crystal; case; functional; remark; result
Ta(110) + 19.6 O/nm² (adsorbed on the bare surface); reaction O(g) → O(surface), in-plane supercell area: 0.92 nm2; RPBE//r2SCAN+rVV10; "r2SCAN+rVV10 missed its lab check; a rebuilt layer, which a real surface needn't reach"; mean energy of reaction for building up this coverage from zero -6.90 eV
Cl-for-OH exchanged GaN(101̄0) at 1.0 per nm², with one OH on each top Ga and one H on each top N before the exchange; reaction OH(surface) + 1/2 Cl2(g) → Cl(surface) + 1/2 O2(g) + 1/2 H2(g), in-plane supercell area: 0.99 nm2; rev-vdW-DF2//r2SCAN+rVV10; not checked against measurements; mean energy of reaction for building up this coverage from zero 1.03 eV
Cl-covered ZrN(100) at a coverage of 7.2 Cl atoms/nm², starting from the clean surface; reaction 1/2 Cl2(g) → Cl(surface), in-plane supercell area: 0.84 nm2; rev-vdW-DF2//r2SCAN+rVV10; not checked against measurements; "mean energy of reaction for building up this coverage from zero -2.74 eV; incremental reaction energy, averaged from 4.8 per nm² up to this coverage -2.36 eV"
Nb(110) + 13.0 I/nm² (adsorbed on the bare surface); reaction HI(g) → I(surface) + 1/2 H2(g), in-plane supercell area: 0.92 nm2; rev-vdW-DF2//r2SCAN+rVV10; "r2SCAN+rVV10 missed its lab check; a rebuilt layer, which a real surface needn't reach"; mean energy of reaction for building up this coverage from zero -1.57 eV
initially clean monoclinic WO₃(001) with 2.8 O atoms per nm² replaced by S; reaction O(surface) + 1/2 S2(g) → S(surface) + 1/2 O2(g), in-plane supercell area: 1.08 nm2; rev-vdW-DF2//r2SCAN+rVV10; not checked against measurements; mean energy of reaction for building up this coverage from zero 1.74 eV
Br-exchanged Ge(100)-(2×1):H (one H per dimer atom) with 1.6 H per nm² converted to Br; reaction H(surface) + 1/2 Br2(g) → Br(surface) + 1/2 H2(g), in-plane supercell area: 1.28 nm2; HSE06//r2SCAN+rVV10; r2SCAN+rVV10 missed its lab check on metals; mean energy of reaction for building up this coverage from zero -1.24 eV
rearranged, initially bare β-Si₃N₄(0001) with 1.3 N/nm² each replaced by 3 Br; reaction N(surface) + 3 HBr(g) → 3 Br(surface) + NH3(g), in-plane supercell area: 1.50 nm2; RPBE//r2SCAN+rVV10; "not checked against measurements; a rebuilt layer, which a real surface needn't reach; its edge-sharing tetrahedra may be unusually reactive"; "mean energy of reaction for building up this coverage from zero -5.63 eV; incremental reaction energy, averaged from 0.7 per nm² up to this coverage -6.21 eV"
rutile SnO₂(110), initially bare, after 1.6 H per nm² were adsorbed; reaction H(g) → H(surface), in-plane supercell area: 1.29 nm2; HSE06//r2SCAN+rVV10; "not checked against measurements; electrons probably enter the slab's conduction band, so it's sensitive to the cell and method; sensitive to the slab's thickness"; mean energy of reaction for building up this coverage from zero -3.26 eV
reconstructed hydroxylated hexagonal La₂O₃(0001) (OH-terminated) with 2.5 OH/nm² replaced by Br; reaction OH(surface) + HBr(g) → Br(surface) + H2O(g), in-plane supercell area: 1.20 nm2; rev-vdW-DF2//r2SCAN+rVV10; "not checked against measurements; a rebuilt layer, which a real surface needn't reach"; incremental reaction energy, averaged from 0.8 per nm² up to this coverage -1.08 eV
initially bare Ir(111), after adsorbing 7.9 O per nm²; reaction 1/2 O2(g) → O(surface), 0.76 nm² cell; RPBE//r2SCAN+rVV10; r2SCAN+rVV10 missed its lab check; "mean energy of reaction for building up this coverage from zero -1.21 eV; incremental reaction energy, averaged from 5.2 per nm² up to this coverage -0.96 eV"
initially bare GaAs(110), after adsorbing 8.9 H per nm²; reaction 1/2 H2(g) → H(surface), 1.35 nm² cell; RPBE//r2SCAN+rVV10; r2SCAN+rVV10 missed its lab check on metals; "mean energy of reaction for building up this coverage from zero 0.01 eV; incremental reaction energy, averaged from 5.9 per nm² up to this coverage -0.05 eV"
Br-covered (5.1 per nm²) rearranged C54-TiSi₂(001), starting from the bare surface; reaction 1/2 Br2(g) → Br(surface), in-plane supercell area: 1.57 nm2; RPBE//r2SCAN+rVV10; "not checked against measurements; a rebuilt layer, which a real surface needn't reach"; "mean energy of reaction for building up this coverage from zero -1.96 eV; incremental reaction energy, averaged from 3.8 per nm² up to this coverage -2.10 eV"